Computed values

Formula; Symmetry; System; Functional; Remark; Result
Nb6As5P; C2, #5; (001) in-plane biaxial strain of +1%; PBE; -; "energy relative to the unstrained structure 3.840 meV atom⁻¹; avg. in-plane stress (+ = tension) 3.602 GPa"
tetragonal GeO2; -; (001) in-plane biaxial strain of +1%; rigid-ion Morse (force field); -; "energy relative to the unstrained structure 2.829 meV atom⁻¹; avg. in-plane stress (+ = tension) 4.702 GPa"
FeTeS; Pmn2_1, #31; sheared by +2.25% between the [001] and [100] axes; PET-OMat-S+D3(BJ) (machine-learned potential); -; "energy relative to the unstrained structure 1.578 meV atom⁻¹; shear stress 1.435 GPa"
In2TeSe; P-6m2; +4.5% biaxial strain in the (0001) plane, other dimensions held; r2SCAN+D3(BJ); -; "energy relative to the unstrained structure 29.72 meV atom⁻¹; avg. in-plane stress (+ = tension) 2.936 GPa"
Dy2IrNi; Fm-3m, #225; uniaxial ε_[001] = +1.5%, ε_⊥ = 0; PET-OMat-S (machine-learned potential); -; "energy relative to the unstrained structure 2.221 meV atom⁻¹; σ_uniaxial (tensile > 0) 2.385 GPa"
Ga3P2As; P-4m2, #115; uniaxial [100] strain of +1.5%; GFN1-xTB (tight binding); -; "energy relative to the unstrained structure 1.468 meV atom⁻¹; σ_uniaxial (tensile > 0) 1.355 GPa"
KMgSb; P4/nmm, #129; -4.5% equibiaxial strain in (001), other strain components zero; rSCAN; -; "energy relative to the unstrained structure 29.90 meV atom⁻¹; avg. in-plane stress (+ = tension) -3.655 GPa"
paraguanajuatite (Bi2Se3); -; (0001) in-plane biaxial strain of +1%; PBE+D3(BJ); -; "energy relative to the unstrained structure 1.413 meV atom⁻¹; avg. in-plane stress (+ = tension) 0.801 GPa"
NbVN2; Pmm2; +1.5% biaxial strain in the (001) plane; PET-OMat-S (machine-learned potential); -; "energy relative to the unstrained structure 10.09 meV atom⁻¹; avg. in-plane stress (+ = tension) 10.49 GPa"
ordered AlP0.5Sb0.5; P-4m2, #115; uniaxial ε_[100] = +2.4%, ε_⊥ = 0; rev-vdW-DF2; -; "energy relative to the unstrained structure 5.154 meV atom⁻¹; σ_uniaxial (tensile > 0) 2.690 GPa"
L12 PdAu3; -; uniaxial [001] strain of -3%; PBEsol; -; "energy relative to the unstrained structure 2.524 meV atom⁻¹; σ_uniaxial (tensile > 0) -1.358 GPa"
TiRuIrAl; P4mm; +1.5% uniaxial strain along [001]; PBE; -; "energy relative to the unstrained structure 3.240 meV atom⁻¹; σ_uniaxial (tensile > 0) 4.962 GPa"
LiAuO; Fddd, #70; uniaxial [100] strain of -1.5%; MACE-MPA-0 (machine-learned potential); -; "energy relative to the unstrained structure 0.817 meV atom⁻¹; σ_uniaxial (tensile > 0) -1.314 GPa"
MgCd2Zn3Se6; P31m; +2.4% uniaxial strain along [1-100]; PBEsol; doubtful: it includes the strain energy of another functional's geometry; energy relative to the unstrained structure -0.209 meV atom⁻¹
HfVO4; P2_1, #4; +3% equibiaxial strain in (010), other strain components zero; PET-OMat-S (machine-learned potential); -; "energy relative to the unstrained structure 25.17 meV atom⁻¹; avg. in-plane stress (+ = tension) 10.74 GPa"
LaYCo4P4; C2/m, #12; +2% equibiaxial strain in (001), other strain components zero; SevenNet-0 (machine-learned potential); -; "energy relative to the unstrained structure 9.520 meV atom⁻¹; avg. in-plane stress (+ = tension) 4.926 GPa"
SrSnO3; P4/mbm, #127; (001) in-plane biaxial strain of +1.6%; MACE-MPA-0 (machine-learned potential); -; "energy relative to the unstrained structure 5.281 meV atom⁻¹; avg. in-plane stress (+ = tension) 3.772 GPa"
cubic CdTe; -; (001) in-plane biaxial strain of +1.2%; WC; -; "energy relative to the unstrained structure 1.174 meV atom⁻¹; avg. in-plane stress (+ = tension) 0.472 GPa"
Ti2VMoN4; Cm, #8; (010) in-plane biaxial strain of +2.4%; GFN1-xTB (tight binding); -; "energy relative to the unstrained structure 12.02 meV atom⁻¹; avg. in-plane stress (+ = tension) 7.766 GPa"
4H-SiC; -; +2.25% equibiaxial strain in (0001), other strain components zero; vdW-DF-C09; -; "energy relative to the unstrained structure 19.03 meV atom⁻¹; avg. in-plane stress (+ = tension) 12.14 GPa"
GeBr4; P2_1/c, #14; (001) in-plane biaxial strain of +3%; r2SCAN+D3(BJ); -; "energy relative to the unstrained structure 2.159 meV atom⁻¹; avg. in-plane stress (+ = tension) 0.351 GPa"
ordered Ge0.5Si0.5O2; Cmmm, #65; uniaxial [010] strain of +2%; rigid-ion Morse (force field); -; "energy relative to the unstrained structure 4.960 meV atom⁻¹; σ_uniaxial (tensile > 0) 8.738 GPa"
wurtzite CuCl; P63mc; +1.5% biaxial strain in the (0001) plane; PBEsol; -; "energy relative to the unstrained structure 1.657 meV atom⁻¹; avg. in-plane stress (+ = tension) 1.069 GPa"
LiPt7; Fm-3m, #225; uniaxial [110] strain of +0.8%; PET-OMat-S (machine-learned potential); -; "energy relative to the unstrained structure 0.549 meV atom⁻¹; σ_uniaxial (tensile > 0) 1.419 GPa"